Computed values

LuTlPI (R3m), sheet, 3 layers
functional: HSE06@PBE
calculated band gap Eg: 1.44 eV